Simulation summary

compound	symmetry	functional	result
orthorhombic Ti3Bi	Cmcm	r2SCAN meta-GGA	site magnetic moment (max.) 0.72 μ_B; net magnetization 0.00 T; abs((N_↑ − N_↓)/(N_↑ + N_↓)) at EF 0.0 %; E(lowest non-FM order) − E(FM) -103 meV per magnetic atom
Hg2CuTi-type Ti2MnAl	-	r2SCAN meta-GGA	site magnetic moment (max.) 3.46 μ_B; net magnetization 0.00 T; abs((N_↑ − N_↓)/(N_↑ + N_↓)) at EF 68 %